First-principles data

## AlBN2 [No. 115], neutral point defect V_Al, 32-atom cell, from the pure elements
MACE-MPA-0 (machine-learned potential) results
E_form: 5.74 eV

## ordered LaRh2Ge1.5Si0.5 [No. 115], neutral point defect V_Ge (4-fold site), 40-atom cell, from the pure elements
HSE06 results
remark: doubtful: it includes the strain energy of another functional's geometry
E_form: 1.85 eV

## Pt9InSn2 [P4/mmm], neutral Sn vacancy, 24-atom cell, from the pure elements
AM05 results
remark: doubtful: it includes the strain energy of another functional's geometry
E_form: 3.40 eV

## ordered Sc2P0.5As0.5Bi [No. 10], neutral point defect V_Sc (next to 1 As, 3 Bi and 2 P), 32-atom cell, from the pure elements
PET-MAD-S 1.6 (machine-learned potential) results
E_form: 3.31 eV

## Zr3Nb2Ge3 [No. 193], neutral point defect V_Nb, 32-atom cell, from the pure elements
PET-MAD-S 1.6 (machine-learned potential) results
E_form: 2.20 eV

## Ga4NP2As [No. 115], neutral point defect V_As, 32-atom cell, from the pure elements
SevenNet-l3i5+D3(BJ) (machine-learned potential) results
E_form: 2.23 eV

## ZrCu5Al7 [No. 5], neutral point defect Al_Cu (next to 6 Al and 4 Cu), 26-atom cell, from the pure elements
vdW-DF-cx results
remark: doubtful: it includes the strain energy of another functional's geometry
E_form: 0.75 eV

## CsNiC2N2Cl [No. 139], neutral point defect Ni_i, 28-atom cell, from the pure elements
PET-OMat-S (machine-learned potential) results
E_form: 1.66 eV

## MgZr2N [No. 160], neutral point defect V_Mg, 28-atom cell, from the pure elements
HSE06 results
remark: doubtful: it includes the strain energy of another functional's geometry
E_form: 2.41 eV

## LiAg3I4 [No. 121], neutral point defect V_Ag (site 2 of 2), 32-atom cell, from the pure elements
PBEsol results
E_form: 0.69 eV

## MgY2S3 [No. 164], neutral point defect V_S (next to 3 Mg and 3 Y), 24-atom cell, from the pure elements
r2SCAN results
E_form: 4.68 eV

## Ti5AgAl4 [No. 123], neutral point defect V_Ag, 40-atom cell, from the pure elements
MS-B86bl results
remark: doubtful: it includes the strain energy of another functional's geometry
E_form: 1.70 eV